At the r2SCAN+rVV10 level, the antipolar Pbca phase of Hf0.5Zr0.5O2 with 6.25% cation-site La and 3.12% anion-site H substitution (stress-free, Hf15Zr15La2O62H2 SQS supercell, one configuration) shows an effective coordination number around La of 6.9, a mean interatomic distance from La to its bonded neighbors of 2.366 Å, an effective coordination number around Hf of 6.9, a mean interatomic distance from Hf to its bonded neighbors of 2.133 Å, an effective coordination number around Zr of 6.8 and a mean interatomic distance from Zr to its bonded neighbors of 2.149 Å.
At the r2SCAN+rVV10 level, La-substituted Pbca Hf0.5Zr0.5O2 (antipolar orthorhombic), La/(all cations) = 12.5%, compensating O vacancy site fraction = 3.12% (film constrained in plane to the (111) net of the polar phase, biaxially strained by -2%, own lowest-energy orientation, alloy modeled by one Hf14Zr14La4O62 SQS) shows an effective coordination number around La of 6.9, a mean interatomic distance from La to its bonded neighbors of 2.410 Å, an effective coordination number around Hf of 6.6, a mean interatomic distance from Hf to its bonded neighbors of 2.118 Å, an effective coordination number around Zr of 6.5 and a mean interatomic distance from Zr to its bonded neighbors of 2.129 Å.